{"formula": "Bi1 Sb1 Te3", "sg": "P3m1, no. 156", "xc": "HSE06@PBE", "calculated direct band gap [eV]": 0.523}